Simulation summary

Co16Nb15TiGe12Si4 (R3m) by r2SCAN meta-GGA -> shear modulus 104 GPa, elastic modulus (E) 264 GPa
Al2InScO6 (Pmc21) by r2SCAN meta-GGA -> total magnetic moment per atom 0.00 μB per atom
Al3NiSm3Si2 (P-62m) by r2SCAN meta-GGA -> formation energy -0.73 eV/atom
SrH2Te2O8 (P21/c) by r2SCAN meta-GGA -> average volume per atom 12.2 Å^3/atom
magnesium selenide (Cmmm) by r2SCAN meta-GGA -> formation energy -1.42 eV/atom; vs lab value: MgSe (phase not stated): formation enthalpy = -65.2 kcal/mol (298 K)
MoNbC (P4/nmm) by r2SCAN meta-GGA -> density 8.55 g/cc, energy relative to the most stable decomposition products 20 meV atom⁻¹, cohesive energy (E_coh) 6.99 eV/atom, total density of states (TDOS) at E_F 0.53 per eV per atom
Tc2Ti2O11 (R-3m) by HSE06 hybrid DFT -> theoretical bandgap energy 3.21 eV
ordered Mg0.75Zn0.25O (Cm) by HSE06 hybrid DFT -> theoretical bandgap energy 4.32 eV
TaMg2Li3O6 (C2/m) by r2SCAN meta-GGA -> density 5.11 g/cc, energy relative to the most stable decomposition products 16 meV atom⁻¹, cohesive energy (E_coh) 5.54 eV/atom
ordered Sn0.5Ge1.5S3 (P21) by r2SCAN meta-GGA -> formation energy -0.39 eV/atom
Pd5TaTe2 (I4/mmm) by r2SCAN meta-GGA -> bulk modulus B 43 GPa
AlSiO3 (P-31m) by r2SCAN meta-GGA -> average volume per atom 10.7 Å^3/atom
Bi3Sr8SbTe2 (Pm), neutral Te vacancy by r²SCAN+rVV10 -> vacancy-induced change in total magnetic moment 0.00 Bohr magnetons
cupric molybdate (Cmcm) by HSE06 hybrid DFT -> theoretical bandgap energy 3.67 eV
Ti6C5H (C2/m) by r2SCAN meta-GGA -> formation energy -0.98 eV/atom
W2Ba3O9 (R-3c) by r2SCAN meta-GGA -> theoretical bandgap energy 3.93 eV